DFT results

PBEsol predicts that InMoS₂ in P6̄m2 has a ΔEf of -0.67 eV atom⁻¹.
r²SCAN gives CaSnP₂Se₆ in R3 a ΔEf of -0.64 eV atom⁻¹.
r²SCAN+rVV10 predicts that AlB2-type YB₂ in P6/mmm has a ΔEf of -0.65 eV atom⁻¹.
r²SCAN gives Zr₅Sb₃ in P6₃/mcm a ΔEf of -0.77 eV atom⁻¹.
r²SCAN gives LuScS₂ in R3̄m a ΔEf of -2.09 eV atom⁻¹.
r²SCAN gives BaPbSn₂ in P4/mmm a ΔEf of -0.39 eV atom⁻¹.
r²SCAN gives CaCu₄P₂ in R3̄m a ΔEf of -0.48 eV atom⁻¹.
r²SCAN+rVV10 gives Cs₃Sb₂I₃Br₆ in P3m1 a ΔEf of -1.24 eV atom⁻¹.
r²SCAN gives Ta₂Nb₃ in I4/mmm a ΔEf of 0.00 eV atom⁻¹.
r²SCAN predicts that TiNiPt2 in P4/mmm has a ΔEf of -0.82 eV atom⁻¹.
r²SCAN predicts that Nb6Cu4Ga3 in P212121 has a ΔEf of -0.25 eV atom⁻¹.
r²SCAN predicts that SrGeF4 in P4/nmm has a ΔEf of -3.20 eV atom⁻¹.